Compound; Case; Functional; Remark; Initial-state part of the Ge 2p shift (relative to the perfect crystal) [eV]
α-germanium; V(Ge)–S(Ge) center, at the measured lattice, charge -2, atom: Ge with 1 S at 2.41 Å and 3 Ge at 2.45 to 2.48 Å, 2.4 Å from the defect; r2SCAN ΔSCF; "such values missed their lab check; one k-point can split like atoms by about 0.3 eV"; 0.28